## alpha-quartz SiO2, B–K defect pair (B_Si–K_i), charge +1, spin 1/2, about C1 symmetry, nucleus: K with 7 O at 2.44 to 2.93 Å, part of the defect, 2.44 Å from the atom with the most spin
HSE results
quadrupole coupling constant CQ of ³⁹K: 3.74 MHz
ηQ: 0.30
spin-up minus spin-down electron count in the atom's Voronoi cell: -0.001 electrons
integrated d spin density inside the atomic PAW sphere: -0.001 electrons